Q: What does HSE06 hybrid DFT give for monoclinic STe<sub>5</sub>W<sub>3</sub> [Cm, no. 8] (remark: doubtful: it includes the strain energy of another functional's geometry)?
A: The alloy formation enthalpy from the R3m parent compounds WS<sub>2</sub> and WTe<sub>2</sub> is 14.65 meV/atom.